First-principles data

monoclinic K₂Na₂O₄Th (space group No. 12)
functional: HSE06
calculated band gap: 3.32 eV

ScTiP (space group P4/nmm)
functional: r2SCAN
lattice constant a: 3.752 Å
lattice constant c: 7.080 Å
density: 4.124 g/cm³
mean distance to the nearest neighbour: 2.656 Å
shortest distance between two atoms: 2.613 Å

tetragonal NbRh₈ (space group No. 139)
functional: MACE-MPA-0 (machine-learned potential)
remark: without LO-TO splitting
highest zone-center phonon frequency: 207 cm⁻¹

BaPtSi3 (space group I4mm), neutral Pt vacancy, 25-atom cell, from the pure elements
functional: MS-PBEl
remark: doubtful: it includes the strain energy of another functional's geometry
formation energy: 3.30 eV

CsAuCdSe2 (space group C2/m), neutral Cd vacancy, 30-atom cell
functional: r²SCAN+D4
remark: doubtful: the moment doesn't fit the electron count, so bands are partly filled on this k-mesh
net spin moment of the cell: 1.411 μB
largest spin moment on one atom: 0.216 μB

trigonal Mo₃P₇Ta₂W₂ (space group No. 156), neutral antisite Mo on the P sublattice (Mo_P) (site 4 of 7), 56-atom supercell, referenced to the pure elements
functional: GAM
remark: doubtful: it includes the strain energy of another functional's geometry
formation energy: 5.09 eV

tetragonal SeTa₂ (space group No. 129)
functional: HSE12s
density of states within about 0.4 eV of the Fermi level: 0.508 states/eV per atom

orthorhombic Cd₃MgSeTe₃ (space group No. 38)
functional: AM05
calculated widest gap near the Fermi level: 0.800 eV
calculated gap between filled and empty levels: 0.800 eV

orthorhombic CuPtSb (space group No. 64), (010)-oriented surface, 12.0-Å-thick slab
functional: PBEsol
density of states within about 0.2 eV of the Fermi level: 0.502 states/eV per atom

Zr3Ti3Ta2N2 (space group Fmmm)
functional: TM
remark: doubtful: it includes the strain energy of another functional's geometry
energy of mixing from Ti3TaN and Zr3TaN in the Pm-3m structure: 22.21 meV/atom

rhombohedral GaIn₃Mg₂O₈ (space group No. 160)
functional: r2SCAN
hole mass (harmonic mean over directions): 1.371 m_e
median energy of the optical transitions: 9.257 eV

monoclinic SSeSn (space group No. 12), isolated sheet, 1-layer
functional: HSE06+D3
electron affinity: 5.06 eV

Nb5Pd2 (space group I4/mmm)
functional: r2SCAN
volume: 17.1 Å³ per atom

PdCoNiAuIn6 (space group Pm)
functional: PBEsol
formation energy: -0.20 eV per atom

monoclinic AuBaBiPtSb (space group No. 11)
functional: HSE06
remark: doubtful: it includes the strain energy of another functional's geometry
formation energy: -0.78 eV per atom

Tb2O2Te (space group I4/mmm)
functional: PBEsol+SOC
net magnetic moment: 2.37 μB per atom